DFT results

ordered ZnSe0.25S0.75 (space group P-43m, no. 215) | rSCAN | ZnS–ZnSe mixing energy (F-43m endmembers as reference): 8.059 meV atom⁻¹